Computed values

Within r²SCAN, KPb2P5O15 [Pc, #7] is found to have a field gradient Vzz (K) of 1.40 ×10²¹ V/m², a field gradient's asymmetry (K) of 0.22, a quadrupole coupling size (K) of 2.04 MHz and a highest NQR line (K) of 1.03 MHz.

Within r²SCAN, Sc2Ni2Zn [P4/mbm, #127] is found to have an interband ε2 (3 eV) of 13 and an interband ε2 (5 eV) of 6.8.

SrVSi2O6 [C2/c] was studied in HSE06, where its calculated least direct gap equals 3.48 eV.

Within r²SCAN+rVV10, silver antimony selenide [Cm, #8] is found to have a field gradient Vzz (Ag) of 1.18 ×10²¹ V/m², a field gradient's asymmetry (Ag) of 0.27, a field gradient Vzz (Sb) of -16.2 ×10²¹ V/m², a field gradient's asymmetry (Sb) of 0.06, a quadrupole coupling size (Sb) of 212 MHz and a highest NQR line (Sb) of 63.6 MHz.

Within r²SCAN+rVV10, Na2U2HfTe6 [C2/m, #12] is found to have a magnetisation of 0.19 T and a spin polarisation at Fermi level of 100 %.

RbAg3GeS4 [P21/m, #11] was studied in r²SCAN+rVV10, where its hole mass (along b) equals 0.41 m_e, its hole mass (at 12° from [101]) equals 7.5 m_e and its hole mass (at 14° from [10−1]) equals 15 m_e.

Within r²SCAN, hexagonal thulium manganite [P63cm, #185] is found to have a Curie Weiss temperature without 4f moments of -274 K.

Within r²SCAN+rVV10, CsPaTe2 [R-3m, #166] is found to have a magnetic moment of 0.00 μB/atom.

Within r²SCAN+rVV10, K2PbPuCl8 [Pmmm] is found to have a magnetic moment of 0.33 μB/atom.

Rb2BiSbO4 [C2, #5] was studied in r²SCAN with spin–orbit coupling, where its valence spin splitting equals 13 meV, its valence spin splitting coefficient α equals 0.18 eV Å, its conduction spin splitting equals 190 meV and its conduction spin splitting coefficient α equals 0.85 eV Å.

LuCrPoO6 [P-31c, #163] was studied in HSE06, where its calculated band gap equals 1.80 eV.

Within r²SCAN+rVV10, C4H5AgN4S2 [P-1, #2] is found to have an electron effective mass of 3.20 m_e.